DFT results

Hf3TiPt6Ni6 (space group Fmm2) was studied in MACE-MPA-0 (machine-learned potential), where its formation energy equals -0.80 eV/atom.
Within MACE-MPA-0 (machine-learned potential), Y4Hf2As5P (space group Cm) is found to have a formation energy of -1.39 eV/atom.
As$_{2}$GaIn$_{5}$N$_{3}$P (space group Cm, #8) was studied in r²SCAN, where its formation energy equals -0.10 eV/atom.
Ag$_{2}$Ni$_{6}$Pb$_{11}$Sn (space group Pm, #6) was studied in SevenNet-0 (machine-learned potential), where its formation energy equals 0.04 eV/atom.